DFT results

AlF3 (10-14) [R-3c] with a SrF2 (110) [Fm-3m] overlayer, coincidence cell 3 / r2SCAN+rVV10 / work of separation 0.810 J/m² / shortest distance across 1.73 Å / interface dipole -2.65 eV
Al2O3 (100) [C2/m] with a CaTe (100) [Fm-3m] overlayer / r2SCAN+rVV10 / work of separation 0.322 J/m² / shortest distance across 2.84 Å / interface dipole 0.297 eV